Within r²SCAN+U, Na2Ca2NpO6 in C2/m is found to have a quadrupole coupling size (Ca) of 3.18 MHz and a highest NQR line (Ca) of 0.682 MHz.